First-principles data

Crystal; Symmetry; System; Theory; Lowest optical-branch frequency at the BZ center (negative for an imaginary mode) [cm^-1]
In2AlSbAs2; P3m1; +0.8% biaxial strain parallel to (0001); PBEsol; 28.81
TiSnS3Se; P3m1; -; LDA; 32.56
Ga2Al3SbAs4; I-4m2; -; PET-OMat-S (machine-learned potential); 55.51
C15 TaV2; -; +3.6% biaxial strain parallel to (001); PET-OMAD-S (machine-learned potential); 133.2